Calculated properties

| Compound | Symmetry | Theory | Result |
|---|---|---|---|
| trigonal AlGaIn2N4 | P3m1 | PBE+D3(BJ) | calculated largest eigenvalue gap in the neighborhood of the Fermi level 0.670 eV; calculated E_gap (HOMO-LUMO) 0.670 eV |
| Ga3NO3 | R-3m | PBE | cell length a 5.927 angstrom; cell length c 14.77 angstrom |